Computed values

With r2SCAN, we obtain for Y4RhIr (C2/c) a states at the Fermi level of 0.89 per eV per atom. Calculations on C14H14O2Se (P-1, triclinic) with HSE06 yield a theoretical least direct gap of 3.60 eV and a theoretical band gap with spin-orbit coupling of 3.55 eV. Calculations on ScCu2As2 (P-3m1) with r2SCAN yield an electrons per atom (filled shells, Sc 3d) of 1.9, a band centre from the Fermi level (filled shells, Sc 3d) of -2.30 eV, an electrons per atom (filled shells, Cu 3d) of 9.7, a band centre from the Fermi level (filled shells, Cu 3d) of -2.92 eV, an electrons per atom (filled shells, As 4s) of 1.6 and a band centre from the Fermi level (filled shells, As 4s) of -11.36 eV. Calculations on C8H8N18O8 (P-1, triclinic) with r²SCAN+rVV10 yield a bulk over shear modulus of 2.63, a longitudinal sound speed of 3.91 km/s, a transverse sound speed of 1.97 km/s, a mean sound speed of 2.20 km/s, a Debye temperature of 306 K and a minimum lattice thermal conductivity of 0.95 W/(m K). With r2SCAN, we obtain for CaAgAsO4 (Cmcm, orthorhombic) a mean Bader basin volume (Ag) of 19.0 Å³, a mean Bader basin volume (Ca) of 11.9 Å³, a mean Bader basin volume (As) of 7.5 Å³ and a mean Bader basin volume (O) of 14.7 Å³. Calculations on CuAuSb3 (P-6c2) with r2SCAN yield a nearest neighbours (Au–Au) of 2.72 Å, a nearest neighbours (Cu–Cu) of 2.72 Å and a nearest neighbours (Cu–Sb) of 2.72 Å. Calculations on SrMgIn2Ga (I-4m2) with r2SCAN yield a states at the Fermi level of 0.24 per eV per atom. Calculations on Li4Y3VO8 (C2, monoclinic) with r²SCAN+U yield a theoretical least direct gap of 1.66 eV. Calculations on ThSiO4 (I4_1/amd, tetragonal) with r2SCAN yield an electron effective mass of 3.50 electron masses. Calculations on Ta2V3Sn (P6_3/mmc, hexagonal) with r2SCAN yield a shear modulus of 49.1 GPa, a Young's modulus of 135 GPa, a Poisson ratio of 0.38, a density of 10.9 g/cm³, a hydrostatic bulk modulus of 183 GPa and a universal anisotropy index of 0.21. With r²SCAN shifted to the HSE06 gap, we obtain for CuAu3F9 (C222_1, orthorhombic) a refractive index at long wavelengths of 2.18, an electronic permittivity of 4.74, a refractive index at 589 nm of 2.73, a birefringence at long wavelengths of 1.001, a birefringence at 589 nm of 1.791 and an onset of direct absorption at 1 per μm of 1.95 eV. With HSE06, we obtain for Bi2MgPtO6 (P2_1/c, monoclinic) a theoretical least direct gap of 2.90 eV, a theoretical band gap with spin-orbit coupling of 2.60 eV and a theoretical least direct gap with spin-orbit coupling of 2.74 eV. Calculations on ScHf2NbN4 (P2/m, monoclinic) with r2SCAN yield a states at Fermi level with spin-orbit coupling of 0.31 per eV per atom and a cohesive energy with spin-orbit coupling of 7.01 eV/atom. With r2SCAN, we obtain for In3ZrS6 (P2_1/m, monoclinic) a states at the Fermi level per eV per atom of its element (In 5s) of 0.028, a states at the Fermi level per eV per atom of its element (In 5p) of 0.033, a states at the Fermi level per eV per atom of its element (Zr 4d) of 0.029 and a states at the Fermi level per eV per atom of its element (S 3p) of 0.12. Calculations on Cs2Li2CeO4 (C2/m) with r2SCAN yield an electrons per atom (filled shells, Cs 5p) of 5.9, a band centre from the valence band top (filled shells, Cs 5p) of -7.87 eV, an electrons per atom (filled shells, Ce 5d) of 1.5, a band centre from the valence band top (filled shells, Ce 5d) of -1.91 eV, an electrons per atom (filled shells, Ce 4f) of 0.9 and a band centre from the valence band top (filled shells, Ce 4f) of -0.68 eV. With HSE06, we obtain for KNa2POS3 (Cm) a theoretical least direct gap of 4.39 eV and a theoretical band gap with spin-orbit coupling of 4.26 eV. With r2SCAN, we obtain for Tl2Mn2AsS6 (C2/m, monoclinic) a states at Fermi level with spin-orbit coupling of 0.40 per eV per atom. Calculations on YUCl6 (R-3) with r²SCAN+U yield a magnetisation of 0.14 T. Calculations on Cu5Ga3 (Cmcm) with r2SCAN yield a formation energy of -0.07 eV per atom. Calculations on Ta3Mn4Ga (P4/mmm, tetragonal) with r2SCAN yield a bulk modulus of 176 GPa. Calculations on BaNi4Bi12 (Im-3, cubic) with r²SCAN+rVV10 yield a field gradient's asymmetry (Bi) of 0.65, a quadrupole coupling size (Bi) of 203 MHz and a highest NQR line (Bi) of 32.7 MHz. With r2SCAN, we obtain for Sc4Co3In16 (P4/mmm, tetragonal) a formation energy of -0.23 eV per atom. With r2SCAN, we obtain for Sr2GaAl2 (C2/m) a field gradient Vzz (Ga) of 5.84 ×10²¹ V/m², a field gradient's asymmetry (Ga) of 0.64, a quadrupole coupling size (Ga) of 24.1 MHz and a highest NQR line (Ga) of 12.9 MHz. Calculations on Y8RhGe3Te4 (R-3m, rhombohedral) with r²SCAN+rVV10 yield a mean Bader basin volume (Y) of 16.5 Å³, a mean Bader basin volume (Rh) of 33.9 Å³, a mean Bader basin volume (Ge) of 35.2 Å³ and a mean Bader basin volume (Te) of 40.4 Å³.